First-principles data

r²SCAN predicts that AlPt6Mg5(001) surface (Immm, #71) (12.4 Å film) has a work function of 4.15 eV.
r2SCAN+SOC gives the (010) surface of V9W (P21/m) (4.2 Å film) a work function of 4.72 eV.
r2SCAN+rVV10 predicts that a Nb atom occupying a Pt lattice site in 1T-platinum(IV) sulfide (1 in 9) has a lattice constant a of 3.523 Å, a lattice constant c of 5.436 Å, a mean distance from the doped site to its 6 nearest neighbours of 2.496 Å and a change in volume per atom of 3.081 %.
r²SCAN gives a vanadium atom occupying a Ca lattice site in powellite (calcium molybdate) (1 in 8) a substitution energy of 4.01 eV.
HSEsol predicts that Y2Mg3(110) surface (P4/mmm, #123) (10.5 Å film) (remark: doubtful: it includes the strain energy of another functional's geometry) has a surface energy of 1.00 J/m2.
r2SCAN+rVV10 predicts that PbClI(100) surface (P4/nmm, #129) (14.2 Å film) has an electron affinity of 3.55 eV.
LDA gives AuNi4Hf (F-43m, #216) a density of states within about 0.4 eV of the Fermi level of 0.747 states/eV per atom.
r²SCAN gives a Zr atom occupying a Ti lattice site (6-fold site) in VTi3Te6 (R-3, #148) (1 in 12) (remark: doubtful: the cell isn't fully relaxed) a density of states within about 0.4 eV of the Fermi level of 0.567 states/eV per atom, a spin polarisation near the Fermi level of 60.57 %, a net spin moment of the cell of 19.79 μB and a largest spin moment on one atom of 2.535 μB.
rVV10 predicts that MoNbS3Se (Pm, #6) has a density of states within about 0.2 eV of the Fermi level of 0.624 states/eV per atom, a shear modulus (Hill average) of 31.58 GPa, a Young's modulus (Hill average) of 79.05 GPa and a Poisson's ratio (Hill average) of 0.252.
r2SCAN+D3(BJ) predicts that Ti3V2Al (Cmmm) has a volume of 15.1 Å³/atom.
r²SCAN predicts that Fe substituting for Mo in NbMo2Pt (P42/mmc) (1 in 16) has a density of states within about 0.4 eV of the Fermi level of 1.024 states/eV per atom, a spin polarisation near the Fermi level of -3.95 %, a net spin moment of the cell of 2.331 μB and a largest spin moment on one atom of 3.044 μB.
HLE17 gives Al4SrBaO8 (P-31m, #162) a theoretical widest gap near the Fermi level of 5.750 eV and a theoretical gap between filled and empty levels of 5.750 eV.
v2-sregTM gives an Au atom occupying a Si lattice site (site 3 of 3) in 6H-silicon carbide (1 in 24) a net spin moment of the cell of 1.016 μB and a largest spin moment on one atom of 0.200 μB.
HISS predicts that the (010) face of Mg2GeO4 (magnesium orthogermanate) (Pbam, #55) (13.5 Å film) has a theoretical smallest direct gap of 6.163 eV. When Mg2GeO4 (spinel, Fd-3m) is measured, the optical gap is 5.1 eV (film, spectroscopic ellipsometry).
PBEsol predicts that PdRhFe(100) surface (P4/nmm, #129) (4.0 Å film) has a work function of 4.52 eV.
r²SCAN gives a neutral Zr antisite on the Ba site in ZrLaBa2O6 (C2/m, #12) (30-atom cell, from the pure elements) a defect formation energy of -5.40 eV.